Q: What does HSE give for gold incorporated on the silicon sublattice in zincblende SiC (net spin 2 μB at charge +1 and 3 μB at charge 0) (remark: such values missed their lab check)?
A: The E$_{rel}$ (q = +1, from the q = 0 geometry) is 0.21 eV, the Huang-Rhys parameter for charge state +1, from the relaxed geometry of charge state 0 is 3.0, the effective phonon energy ħΩ in charge state +1, along the +1/0 configuration coordinate is 57 meV, the E$_{rel}$ (q = 0, from the q = +1 geometry) is 0.23 eV, the Huang-Rhys parameter for charge state 0, from the relaxed geometry of charge state +1 is 3.1 and the effective phonon energy ħΩ in charge state 0, along the +1/0 configuration coordinate is 61 meV.